Task: estimate the r2SCAN on HSE06 geometries result for the Ga_Si-C_i complex in Si (charge 0, spin 1/2, about C2v symmetry, nucleus: C with 2 Si at 1.82 Å and 1 Ga at 1.92 Å, part of the defect and with the most spin).
Answer: integrated spin magnetization in the atom's Voronoi volume 0.607 electrons